Simulation summary

## TiCu2 (Cmcm), (001) surface
RPBE results
adsorption energy of N by RPBE: -1.00 eV

## A15 Nb3Te
RPBE results
remark: −2.17 eV on another face
adsorption energy of N by RPBE: -1.77 eV

## Ba2PtZn (P6_3/mmc), (0001) surface
RPBE results
adsorption energy of N by RPBE: -0.21 eV

## InTi3N2 (P6_3/mmc), (10-10) surface
RPBE results
adsorption energy of N by RPBE: -0.97 eV

## Ti6HgTl (Pm-3), (100) surface
RPBE results
adsorption energy of N by RPBE: -3.28 eV

## BaCu (P63/mmc), (0001) surface
RPBE results
adsorption energy of N by RPBE: -0.04 eV

## TaMo2Be2 (P4/mbm), (001) surface, slab: large
RPBE results
adsorption energy of N by RPBE: -2.50 eV
adsorption energy of O by RPBE: -2.29 eV
adsorption energy of N less that of O by RPBE: -0.206 eV

## Th2Zr3Si4 (P21/c), (100) surface
RPBE results
adsorption energy of N by RPBE: -1.36 eV

## cubic antiperovskite Ca3SnO, (110) surface
RPBE results
adsorption energy of N by RPBE: -0.08 eV

## LaZn3In (I4mm)
RPBE results
remark: −0.66 eV on another face
adsorption energy of N by RPBE: -0.15 eV

## MgFeIr (Imma), (101) surface, slab: large
RPBE results
adsorption energy of N by RPBE: 0.10 eV
adsorption energy of O by RPBE: -0.78 eV
adsorption energy of N less that of O by RPBE: 0.88 eV

## chalcopyrite magnesium silicon arsenide (I-42d)
RPBE results
adsorption energy of N by RPBE: 0.51 eV

## Sr6Cd5 (I4/mmm), (001) surface
RPBE results
adsorption energy of N by RPBE: 0.38 eV

## WOs3 (P6_3/mmc), (0001) surface
RPBE results
adsorption energy of N by RPBE: -1.01 eV

## LuSi2 (P6/mmm), (10-11) surface
RPBE results
adsorption energy of N by RPBE: -0.31 eV

## Mg7Sn3O2 (Cmmm), (010) surface
RPBE results
adsorption energy of N by RPBE: 0.11 eV